{"formula": "Hf4C3N", "sg": "R-3m", "xc": "r2SCAN meta-GGA", "Drude plasma frequency [eV]": 4.72, "rms electron group velocity at E_F [×10⁵ m/s]": 8.55, "ρ_0λ product [×10⁻¹⁶ Ω m²]": 19.9, "lowest Drude plasma frequency [eV]": 3.59, "largest principal value of ω_p [eV]": 5.19, "resistivity–mean free path product along the best axis [×10⁻¹⁶ Ω m²]": 16.8}
{"formula": "Mo2RhPd", "sg": "P4/mmm", "xc": "r2SCAN meta-GGA", "Drude plasma frequency [eV]": 6.20, "rms electron group velocity at E_F [×10⁵ m/s]": 5.46, "ρ_0λ product [×10⁻¹⁶ Ω m²]": 7.96, "lowest Drude plasma frequency [eV]": 4.95, "largest principal value of ω_p [eV]": 6.73, "resistivity–mean free path product along the best axis [×10⁻¹⁶ Ω m²]": 6.73}
{"formula": "Sr4Au3In", "sg": "Pmm2", "xc": "r2SCAN meta-GGA", "Drude plasma frequency [eV]": 3.20, "rms electron group velocity at E_F [×10⁵ m/s]": 4.43, "ρ_0λ product [×10⁻¹⁶ Ω m²]": 24.6, "lowest Drude plasma frequency [eV]": 2.41, "largest principal value of ω_p [eV]": 3.85, "resistivity–mean free path product along the best axis [×10⁻¹⁶ Ω m²]": 18.8}
{"formula": "CaAg3Au2", "sg": "C2/m", "xc": "r2SCAN meta-GGA", "Drude plasma frequency [eV]": 5.02, "rms electron group velocity at E_F [×10⁵ m/s]": 8.29, "ρ_0λ product [×10⁻¹⁶ Ω m²]": 17.1, "lowest Drude plasma frequency [eV]": 3.80, "largest principal value of ω_p [eV]": 5.57, "resistivity–mean free path product along the best axis [×10⁻¹⁶ Ω m²]": 14.4}
{"formula": "Hf6NiAl2", "sg": "P-62m", "xc": "r2SCAN meta-GGA", "Drude plasma frequency [eV]": 3.86, "rms electron group velocity at E_F [×10⁵ m/s]": 3.78, "ρ_0λ product [×10⁻¹⁶ Ω m²]": 13.5, "lowest Drude plasma frequency [eV]": 1.90, "largest principal value of ω_p [eV]": 6.12, "resistivity–mean free path product along the best axis [×10⁻¹⁶ Ω m²]": 5.70}
{"formula": "BaErMn2O5", "sg": "P4/nmm", "xc": "r2SCAN+U", "Drude plasma frequency [eV]": 1.03, "rms electron group velocity at E_F [×10⁵ m/s]": 2.59, "ρ_0λ product [×10⁻¹⁶ Ω m²]": 126, "lowest Drude plasma frequency [eV]": 0.05, "largest principal value of ω_p [eV]": 1.26, "resistivity–mean free path product along the best axis [×10⁻¹⁶ Ω m²]": 83.9}
{"formula": "Ca4Zn", "sg": "I4/mmm", "xc": "r2SCAN meta-GGA", "Drude plasma frequency [eV]": 4.12, "rms electron group velocity at E_F [×10⁵ m/s]": 4.71, "ρ_0λ product [×10⁻¹⁶ Ω m²]": 15.5, "lowest Drude plasma frequency [eV]": 3.92, "largest principal value of ω_p [eV]": 4.51, "resistivity–mean free path product along the best axis [×10⁻¹⁶ Ω m²]": 13.3}
{"formula": "FePt2", "sg": "Immm", "xc": "r2SCAN meta-GGA", "Drude plasma frequency [eV]": 6.11, "rms electron group velocity at E_F [×10⁵ m/s]": 5.97, "ρ_0λ product [×10⁻¹⁶ Ω m²]": 9.18, "lowest Drude plasma frequency [eV]": 5.25, "largest principal value of ω_p [eV]": 7.53, "resistivity–mean free path product along the best axis [×10⁻¹⁶ Ω m²]": 5.81}
{"formula": "Ir4PdIn5", "sg": "P4/mmm", "xc": "r2SCAN meta-GGA", "Drude plasma frequency [eV]": 5.69, "rms electron group velocity at E_F [×10⁵ m/s]": 8.17, "ρ_0λ product [×10⁻¹⁶ Ω m²]": 14.5, "lowest Drude plasma frequency [eV]": 5.39, "largest principal value of ω_p [eV]": 6.26, "resistivity–mean free path product along the best axis [×10⁻¹⁶ Ω m²]": 12.9}
{"formula": "Ni2ZnAs", "sg": "P21/c", "xc": "r2SCAN meta-GGA", "Drude plasma frequency [eV]": 3.00, "rms electron group velocity at E_F [×10⁵ m/s]": 3.34, "ρ_0λ product [×10⁻¹⁶ Ω m²]": 19.9, "lowest Drude plasma frequency [eV]": 2.69, "largest principal value of ω_p [eV]": 3.21, "resistivity–mean free path product along the best axis [×10⁻¹⁶ Ω m²]": 17.4}
{"formula": "Ti5Ta2Mo5", "sg": "C2/m", "xc": "r2SCAN meta-GGA", "Drude plasma frequency [eV]": 3.96, "rms electron group velocity at E_F [×10⁵ m/s]": 2.78, "ρ_0λ product [×10⁻¹⁶ Ω m²]": 9.65, "lowest Drude plasma frequency [eV]": 2.94, "largest principal value of ω_p [eV]": 5.13, "resistivity–mean free path product along the best axis [×10⁻¹⁶ Ω m²]": 5.91}
{"formula": "Ag6Au5Ga", "sg": "C2/m", "xc": "r2SCAN meta-GGA", "Drude plasma frequency [eV]": 7.00, "rms electron group velocity at E_F [×10⁵ m/s]": 10.8, "ρ_0λ product [×10⁻¹⁶ Ω m²]": 11.4, "lowest Drude plasma frequency [eV]": 6.63, "largest principal value of ω_p [eV]": 7.26, "resistivity–mean free path product along the best axis [×10⁻¹⁶ Ω m²]": 10.3}
{"formula": "Ni2ZnGa2", "sg": "P4/mbm", "xc": "r2SCAN meta-GGA", "Drude plasma frequency [eV]": 4.96, "rms electron group velocity at E_F [×10⁵ m/s]": 7.55, "ρ_0λ product [×10⁻¹⁶ Ω m²]": 15.8, "lowest Drude plasma frequency [eV]": 4.79, "largest principal value of ω_p [eV]": 5.27, "resistivity–mean free path product along the best axis [×10⁻¹⁶ Ω m²]": 13.1}
{"formula": "Sr2In3", "sg": "Cmce", "xc": "r2SCAN meta-GGA", "Drude plasma frequency [eV]": 3.23, "rms electron group velocity at E_F [×10⁵ m/s]": 4.99, "ρ_0λ product [×10⁻¹⁶ Ω m²]": 27.0, "lowest Drude plasma frequency [eV]": 2.12, "largest principal value of ω_p [eV]": 4.20, "resistivity–mean free path product along the best axis [×10⁻¹⁶ Ω m²]": 19.2}
{"formula": "Y5Ga2Sb", "sg": "I4/mcm", "xc": "r2SCAN meta-GGA", "Drude plasma frequency [eV]": 2.16, "rms electron group velocity at E_F [×10⁵ m/s]": 2.54, "ρ_0λ product [×10⁻¹⁶ Ω m²]": 28.8, "lowest Drude plasma frequency [eV]": 1.96, "largest principal value of ω_p [eV]": 2.51, "resistivity–mean free path product along the best axis [×10⁻¹⁶ Ω m²]": 21.2}
{"formula": "Sc2MgHf2", "sg": "R-3m", "xc": "r2SCAN meta-GGA", "Drude plasma frequency [eV]": 2.48, "rms electron group velocity at E_F [×10⁵ m/s]": 2.54, "ρ_0λ product [×10⁻¹⁶ Ω m²]": 21.6, "lowest Drude plasma frequency [eV]": 0.73, "largest principal value of ω_p [eV]": 3.00, "resistivity–mean free path product along the best axis [×10⁻¹⁶ Ω m²]": 15.0}
{"formula": "La2Pt4GeSi3", "sg": "P-4m2", "xc": "r2SCAN meta-GGA", "Drude plasma frequency [eV]": 4.52, "rms electron group velocity at E_F [×10⁵ m/s]": 5.54, "ρ_0λ product [×10⁻¹⁶ Ω m²]": 14.1, "lowest Drude plasma frequency [eV]": 2.12, "largest principal value of ω_p [eV]": 5.33, "resistivity–mean free path product along the best axis [×10⁻¹⁶ Ω m²]": 10.3}
{"formula": "Sr2PtSi3", "sg": "Fmmm", "xc": "r2SCAN meta-GGA", "Drude plasma frequency [eV]": 3.08, "rms electron group velocity at E_F [×10⁵ m/s]": 4.91, "ρ_0λ product [×10⁻¹⁶ Ω m²]": 26.6, "lowest Drude plasma frequency [eV]": 1.75, "largest principal value of ω_p [eV]": 3.75, "resistivity–mean free path product along the best axis [×10⁻¹⁶ Ω m²]": 18.5}
{"formula": "Y2PdZn", "sg": "P4/mmm", "xc": "r2SCAN meta-GGA", "Drude plasma frequency [eV]": 4.42, "rms electron group velocity at E_F [×10⁵ m/s]": 5.48, "ρ_0λ product [×10⁻¹⁶ Ω m²]": 14.0, "lowest Drude plasma frequency [eV]": 4.12, "largest principal value of ω_p [eV]": 4.57, "resistivity–mean free path product along the best axis [×10⁻¹⁶ Ω m²]": 13.2}
{"formula": "NdMgPt", "sg": "P-62m", "xc": "r2SCAN meta-GGA", "Drude plasma frequency [eV]": 3.44, "rms electron group velocity at E_F [×10⁵ m/s]": 3.48, "ρ_0λ product [×10⁻¹⁶ Ω m²]": 15.9, "lowest Drude plasma frequency [eV]": 2.94, "largest principal value of ω_p [eV]": 4.27, "resistivity–mean free path product along the best axis [×10⁻¹⁶ Ω m²]": 10.9}
{"formula": "La2Pt3Cu", "sg": "Fmmm", "xc": "r2SCAN meta-GGA", "Drude plasma frequency [eV]": 3.16, "rms electron group velocity at E_F [×10⁵ m/s]": 3.70, "ρ_0λ product [×10⁻¹⁶ Ω m²]": 20.5, "lowest Drude plasma frequency [eV]": 3.07, "largest principal value of ω_p [eV]": 3.31, "resistivity–mean free path product along the best axis [×10⁻¹⁶ Ω m²]": 17.5}
{"formula": "LiSrMgAu2", "sg": "I-4m2", "xc": "r2SCAN meta-GGA", "Drude plasma frequency [eV]": 4.97, "rms electron group velocity at E_F [×10⁵ m/s]": 7.16, "ρ_0λ product [×10⁻¹⁶ Ω m²]": 15.8, "lowest Drude plasma frequency [eV]": 4.48, "largest principal value of ω_p [eV]": 5.81, "resistivity–mean free path product along the best axis [×10⁻¹⁶ Ω m²]": 12.8}
{"formula": "Hf3CAs", "sg": "Cmcm", "xc": "r2SCAN meta-GGA", "Drude plasma frequency [eV]": 3.32, "rms electron group velocity at E_F [×10⁵ m/s]": 4.44, "ρ_0λ product [×10⁻¹⁶ Ω m²]": 20.9, "lowest Drude plasma frequency [eV]": 2.75, "largest principal value of ω_p [eV]": 4.17, "resistivity–mean free path product along the best axis [×10⁻¹⁶ Ω m²]": 13.5}
{"formula": "Ti6PtBi", "sg": "Pm-3", "xc": "r2SCAN meta-GGA", "Drude plasma frequency [eV]": 1.89, "rms electron group velocity at E_F [×10⁵ m/s]": 1.88, "ρ_0λ product [×10⁻¹⁶ Ω m²]": 29.4}
{"formula": "Zr3MnIr2", "sg": "P4/mmm", "xc": "r2SCAN meta-GGA", "Drude plasma frequency [eV]": 4.13, "rms electron group velocity at E_F [×10⁵ m/s]": 4.50, "ρ_0λ product [×10⁻¹⁶ Ω m²]": 13.9, "lowest Drude plasma frequency [eV]": 1.37, "largest principal value of ω_p [eV]": 4.97, "resistivity–mean free path product along the best axis [×10⁻¹⁶ Ω m²]": 9.78}
{"formula": "Zr2N", "sg": "P42/mnm", "xc": "r2SCAN meta-GGA", "Drude plasma frequency [eV]": 3.97, "rms electron group velocity at E_F [×10⁵ m/s]": 4.80, "ρ_0λ product [×10⁻¹⁶ Ω m²]": 15.3, "lowest Drude plasma frequency [eV]": 3.10, "largest principal value of ω_p [eV]": 5.31, "resistivity–mean free path product along the best axis [×10⁻¹⁶ Ω m²]": 8.72}
{"formula": "La3Mg3Ir2Au", "sg": "P-62m", "xc": "r2SCAN meta-GGA", "Drude plasma frequency [eV]": 3.07, "rms electron group velocity at E_F [×10⁵ m/s]": 3.55, "ρ_0λ product [×10⁻¹⁶ Ω m²]": 20.8, "lowest Drude plasma frequency [eV]": 2.59, "largest principal value of ω_p [eV]": 3.86, "resistivity–mean free path product along the best axis [×10⁻¹⁶ Ω m²]": 13.3}
{"formula": "Sr3Ni4Ir2As6", "sg": "Immm", "xc": "r2SCAN meta-GGA", "Drude plasma frequency [eV]": 3.40, "rms electron group velocity at E_F [×10⁵ m/s]": 4.13, "ρ_0λ product [×10⁻¹⁶ Ω m²]": 18.1, "lowest Drude plasma frequency [eV]": 2.53, "largest principal value of ω_p [eV]": 4.56, "resistivity–mean free path product along the best axis [×10⁻¹⁶ Ω m²]": 10.0}
{"formula": "Fe5RhIr2", "sg": "I4/mmm", "xc": "r2SCAN meta-GGA", "Drude plasma frequency [eV]": 4.65, "rms electron group velocity at E_F [×10⁵ m/s]": 6.16, "ρ_0λ product [×10⁻¹⁶ Ω m²]": 17.8, "lowest Drude plasma frequency [eV]": 4.50, "largest principal value of ω_p [eV]": 4.72, "resistivity–mean free path product along the best axis [×10⁻¹⁶ Ω m²]": 17.5}
{"formula": "Sc5PtCu2", "sg": "I4/mcm", "xc": "r2SCAN meta-GGA", "Drude plasma frequency [eV]": 2.15, "rms electron group velocity at E_F [×10⁵ m/s]": 1.78, "ρ_0λ product [×10⁻¹⁶ Ω m²]": 20.8, "lowest Drude plasma frequency [eV]": 1.42, "largest principal value of ω_p [eV]": 2.43, "resistivity–mean free path product along the best axis [×10⁻¹⁶ Ω m²]": 16.6}
{"formula": "BaVP", "sg": "P4/nmm", "xc": "r2SCAN+rVV10", "Drude plasma frequency [eV]": 1.12, "rms electron group velocity at E_F [×10⁵ m/s]": 3.00, "ρ_0λ product [×10⁻¹⁶ Ω m²]": 125, "lowest Drude plasma frequency [eV]": 0.77, "largest principal value of ω_p [eV]": 1.25, "resistivity–mean free path product along the best axis [×10⁻¹⁶ Ω m²]": 100}
{"formula": "Sr2Rh4ZnSn3", "sg": "P-4m2", "xc": "r2SCAN meta-GGA", "Drude plasma frequency [eV]": 3.78, "rms electron group velocity at E_F [×10⁵ m/s]": 5.21, "ρ_0λ product [×10⁻¹⁶ Ω m²]": 18.3, "lowest Drude plasma frequency [eV]": 3.04, "largest principal value of ω_p [eV]": 4.10, "resistivity–mean free path product along the best axis [×10⁻¹⁶ Ω m²]": 15.5}